monoclinic rubidium molybdate by r2SCAN + spin-orbit coupling => SOC-induced valence-band spin splitting 0.00 meV, coefficient α of the SOC-induced valence-band spin splitting 0.00 eV Å, spin-orbit-induced spin splitting in the conduction band 0.00 meV, k-linear conduction-band spin-splitting coefficient 0.00 eV Å
ZrSnSe2S2 (Pmn21) by r2SCAN + spin-orbit coupling => SOC-induced valence-band spin splitting 7 meV, coefficient α of the SOC-induced valence-band spin splitting 0.10 eV Å, spin-orbit-induced spin splitting in the conduction band 20 meV
CdCl2-type nickel dioxide by r2SCAN + spin-orbit coupling => SOC-induced valence-band spin splitting 0.00 meV, coefficient α of the SOC-induced valence-band spin splitting 0.00 eV Å, spin-orbit-induced spin splitting in the conduction band 0.00 meV, k-linear conduction-band spin-splitting coefficient 0.00 eV Å
BaSrLaBiO6 (P222) by r2SCAN + spin-orbit coupling => SOC-induced valence-band spin splitting 0.00 meV, coefficient α of the SOC-induced valence-band spin splitting 0.11 eV Å, spin-orbit-induced spin splitting in the conduction band 0.00 meV
C16H20Mo6N6O22Zn (No. 2) by r2SCAN + spin-orbit coupling => SOC-induced valence-band spin splitting 0.00 meV, coefficient α of the SOC-induced valence-band spin splitting 0.00 eV Å, spin-orbit-induced spin splitting in the conduction band 0.00 meV, k-linear conduction-band spin-splitting coefficient 0.00 eV Å
LaCuBr4 (No. 15) by r2SCAN + spin-orbit coupling => SOC-induced valence-band spin splitting 0.00 meV, coefficient α of the SOC-induced valence-band spin splitting 0.00 eV Å, spin-orbit-induced spin splitting in the conduction band 0.00 meV, k-linear conduction-band spin-splitting coefficient 0.00 eV Å
C6H7BrN2O3Pb (No. 14) by r2SCAN + spin-orbit coupling => SOC-induced valence-band spin splitting 0.00 meV, coefficient α of the SOC-induced valence-band spin splitting 0.00 eV Å, spin-orbit-induced spin splitting in the conduction band 0.00 meV, k-linear conduction-band spin-splitting coefficient 0.00 eV Å
Ca2H3B5O11 (No. 5) by r2SCAN + spin-orbit coupling => SOC-induced valence-band spin splitting 1 meV, spin-orbit-induced spin splitting in the conduction band 0.00 meV
FrCu3S2 (No. 164) by r2SCAN + spin-orbit coupling => SOC-induced valence-band spin splitting 0.00 meV, coefficient α of the SOC-induced valence-band spin splitting 0.00 eV Å, spin-orbit-induced spin splitting in the conduction band 0.00 meV, k-linear conduction-band spin-splitting coefficient 0.00 eV Å
TlMgInCl6 (No. 163) by r2SCAN + spin-orbit coupling => SOC-induced valence-band spin splitting 0.00 meV, coefficient α of the SOC-induced valence-band spin splitting 0.00 eV Å, spin-orbit-induced spin splitting in the conduction band 0.00 meV, k-linear conduction-band spin-splitting coefficient 0.00 eV Å
potassium lead tribromide (KPbBr3) (No. 63) by r2SCAN + spin-orbit coupling => SOC-induced valence-band spin splitting 0.00 meV, coefficient α of the SOC-induced valence-band spin splitting 0.00 eV Å, spin-orbit-induced spin splitting in the conduction band 0.00 meV, k-linear conduction-band spin-splitting coefficient 0.00 eV Å
pentalithium aluminate (Li5AlO4) (No. 61) by r2SCAN + spin-orbit coupling => SOC-induced valence-band spin splitting 0.00 meV, coefficient α of the SOC-induced valence-band spin splitting 0.00 eV Å, spin-orbit-induced spin splitting in the conduction band 0.00 meV, k-linear conduction-band spin-splitting coefficient 0.00 eV Å
C2H5N11O2 (No. 2) by r2SCAN + spin-orbit coupling => SOC-induced valence-band spin splitting 0.00 meV, coefficient α of the SOC-induced valence-band spin splitting 0.00 eV Å, spin-orbit-induced spin splitting in the conduction band 0.00 meV, k-linear conduction-band spin-splitting coefficient 0.00 eV Å
1T-Sc2CCl2 by r2SCAN + spin-orbit coupling => SOC-induced valence-band spin splitting 0.00 meV, coefficient α of the SOC-induced valence-band spin splitting 0.00 eV Å, spin-orbit-induced spin splitting in the conduction band 0.00 meV, k-linear conduction-band spin-splitting coefficient 0.00 eV Å
C20H20I3N4O2Re (P-1) by r2SCAN + spin-orbit coupling => SOC-induced valence-band spin splitting 0.00 meV, coefficient α of the SOC-induced valence-band spin splitting 0.00 eV Å, spin-orbit-induced spin splitting in the conduction band 0.00 meV, k-linear conduction-band spin-splitting coefficient 0.00 eV Å
C14H17BF2N4 (No. 2) by r2SCAN + spin-orbit coupling => SOC-induced valence-band spin splitting 0.00 meV, coefficient α of the SOC-induced valence-band spin splitting 0.00 eV Å, spin-orbit-induced spin splitting in the conduction band 0.00 meV, k-linear conduction-band spin-splitting coefficient 0.00 eV Å
C13H16FN5O2S2 (No. 2) by r2SCAN + spin-orbit coupling => SOC-induced valence-band spin splitting 0.00 meV, coefficient α of the SOC-induced valence-band spin splitting 0.00 eV Å, spin-orbit-induced spin splitting in the conduction band 0.00 meV, k-linear conduction-band spin-splitting coefficient 0.00 eV Å
AgCuAs2O6 (No. 15) by r2SCAN + spin-orbit coupling => SOC-induced valence-band spin splitting 0.00 meV, coefficient α of the SOC-induced valence-band spin splitting 0.00 eV Å, spin-orbit-induced spin splitting in the conduction band 0.00 meV, k-linear conduction-band spin-splitting coefficient 0.00 eV Å
Li(H2S)(SH) (No. 12) by r2SCAN + spin-orbit coupling => SOC-induced valence-band spin splitting 0.00 meV, coefficient α of the SOC-induced valence-band spin splitting 0.00 eV Å, spin-orbit-induced spin splitting in the conduction band 0.00 meV, k-linear conduction-band spin-splitting coefficient 0.00 eV Å
SrGa2(P2O7)2 (No. 2) by r2SCAN + spin-orbit coupling => SOC-induced valence-band spin splitting 0.00 meV, coefficient α of the SOC-induced valence-band spin splitting 0.00 eV Å, spin-orbit-induced spin splitting in the conduction band 0.00 meV, k-linear conduction-band spin-splitting coefficient 0.00 eV Å
Rb3Mg2SnBr9 (No. 164) by r2SCAN + spin-orbit coupling => SOC-induced valence-band spin splitting 0.00 meV, coefficient α of the SOC-induced valence-band spin splitting 0.00 eV Å, spin-orbit-induced spin splitting in the conduction band 0.00 meV, k-linear conduction-band spin-splitting coefficient 0.00 eV Å
Ge2S5 (No. 2) by r2SCAN + spin-orbit coupling => SOC-induced valence-band spin splitting 0.00 meV, coefficient α of the SOC-induced valence-band spin splitting 0.00 eV Å, spin-orbit-induced spin splitting in the conduction band 0.00 meV, k-linear conduction-band spin-splitting coefficient 0.00 eV Å
AcSc(PO4)2 (P-3m1) by r2SCAN + spin-orbit coupling => SOC-induced valence-band spin splitting 0.00 meV, coefficient α of the SOC-induced valence-band spin splitting 0.00 eV Å, spin-orbit-induced spin splitting in the conduction band 0.00 meV, k-linear conduction-band spin-splitting coefficient 0.00 eV Å
C5H6N6 (No. 13) by r2SCAN + spin-orbit coupling => SOC-induced valence-band spin splitting 0.00 meV, coefficient α of the SOC-induced valence-band spin splitting 0.00 eV Å, spin-orbit-induced spin splitting in the conduction band 0.00 meV, k-linear conduction-band spin-splitting coefficient 0.00 eV Å
C6H6ClN (Pnma) by r2SCAN + spin-orbit coupling => SOC-induced valence-band spin splitting 0.00 meV, coefficient α of the SOC-induced valence-band spin splitting 0.00 eV Å, spin-orbit-induced spin splitting in the conduction band 0.00 meV, k-linear conduction-band spin-splitting coefficient 0.00 eV Å
TlCu2Br3 (No. 63) by r2SCAN + spin-orbit coupling => SOC-induced valence-band spin splitting 0.00 meV, coefficient α of the SOC-induced valence-band spin splitting 0.00 eV Å, spin-orbit-induced spin splitting in the conduction band 0.00 meV, k-linear conduction-band spin-splitting coefficient 0.00 eV Å
Ca5SnTe6 (C2/m) by r2SCAN + spin-orbit coupling => SOC-induced valence-band spin splitting 0.00 meV, coefficient α of the SOC-induced valence-band spin splitting 0.00 eV Å, spin-orbit-induced spin splitting in the conduction band 0.00 meV, k-linear conduction-band spin-splitting coefficient 0.00 eV Å
Rb2Bi2S3F2 (No. 12) by r2SCAN + spin-orbit coupling => SOC-induced valence-band spin splitting 0.00 meV, coefficient α of the SOC-induced valence-band spin splitting 0.00 eV Å, spin-orbit-induced spin splitting in the conduction band 0.00 meV, k-linear conduction-band spin-splitting coefficient 0.00 eV Å
ordered TlI0.25Cl0.75 (No. 65) by r2SCAN + spin-orbit coupling => SOC-induced valence-band spin splitting 0.00 meV, coefficient α of the SOC-induced valence-band spin splitting 0.00 eV Å, spin-orbit-induced spin splitting in the conduction band 0.00 meV, k-linear conduction-band spin-splitting coefficient 0.00 eV Å
germanium dioxide (GeO2) (No. 9) by r2SCAN + spin-orbit coupling => SOC-induced valence-band spin splitting 3 meV, spin-orbit-induced spin splitting in the conduction band 0.00 meV
BaIn2P2 (P2/m) by r2SCAN + spin-orbit coupling => SOC-induced valence-band spin splitting 0.00 meV, coefficient α of the SOC-induced valence-band spin splitting 0.00 eV Å, spin-orbit-induced spin splitting in the conduction band 0.00 meV, k-linear conduction-band spin-splitting coefficient 0.00 eV Å
C14H10F3NO (No. 2) by r2SCAN + spin-orbit coupling => SOC-induced valence-band spin splitting 0.00 meV, coefficient α of the SOC-induced valence-band spin splitting 0.00 eV Å, spin-orbit-induced spin splitting in the conduction band 0.00 meV, k-linear conduction-band spin-splitting coefficient 0.00 eV Å